Calculated properties

Ga$_{2}$Ni$_{4}$Zn$_{3}$ (space group #12) was studied in r²SCAN, where its Ni 3d orbital occupancy per atom equals 9.0, its occupied Ni 3d band centre relative to E$_{F}$ equals -2.03 eV, its Zn 3d orbital occupancy per atom equals 9.9, its occupied Zn 3d band centre relative to E$_{F}$ equals -7.82 eV, its Ga 4s orbital occupancy per atom equals 1.4 and its occupied Ga 4s band centre relative to E$_{F}$ equals -7.70 eV. Within HSE, Ba$_{2}$InO$_{6}$Ti (space group #225) is found to have a maximum absolute local magnetic moment on O (atomic-sphere integration) of 0.18 Bohr magnetons. AlCdCl$_{6}$Cs (space group #149) was studied in r²SCAN+rVV10, where its average electron effective mass equals 0.57 mₑ. Within r²SCAN+U, F$_{9}$K$_{3}$Ni$_{2}$Zn (space group #164) is found to have a mean atoms-in-molecules (AIM) basin volume for K of 17.3 Å^3, a mean atoms-in-molecules (AIM) basin volume for Zn of 8.2 Å^3, a mean atoms-in-molecules (AIM) basin volume for Ni of 8.5 Å^3 and a mean atoms-in-molecules (AIM) basin volume for F of 13.1 Å^3. BiCSc$_{3}$ (space group #63) was studied in r²SCAN, where its R at λ = 450 nm equals 42 %, its R at λ = 550 nm equals 41 %, its R at λ = 633 nm equals 40 % and its R at λ = 650 nm equals 40 %. MgPd$_{8}$Te$_{2}$ (space group #12) was studied in r²SCAN, where its CIELAB lightness equals 82, its a* coordinate in CIELAB color space equals -2, its yellowness (b*) equals 3 and its C* (CIELAB color) equals 3. Within r²SCAN, Ca3Ga4Ge2 (space group C2/m) is found to have a volume per atom of 22.4 Å^3/atom. LaPd4Al6 (space group P-6m2) was studied in r²SCAN, where its average QTAIM charge of La equals 1.54 e, its average QTAIM charge of Pd equals -2.63 e and its average QTAIM charge of Al equals 1.50 e.